hafnium oxide in #29, W_Hf defect, charge state -3, total spin 1/2, approximate point group C1
functional: PBEsol on HSE06 geometries
remark: the electron may be partly the host's own
spin population summed over all Hf atoms: 0.04 electrons
spin population summed over all O atoms: 0.22 electrons
spin population summed over all W atoms: 0.74 electrons